Calculated properties

crystal & symmetry & functional & remark & energy of mixing from Fe3Co2Ni and Fe3Co2Pd in the P4/mmm structure [meV/atom] \\
\hline
tetragonal Co4Fe6NiPd & I4/mmm & PW91 & doubtful: it includes the strain energy of another functional's geometry & 16.19 \\